DFT results

Q: What does rev-vdW-DF2 give for an isolated sheet of 2H-tungsten disulfide (N = 5 layers)?
A: The cleavage energy is 0.4 J m⁻².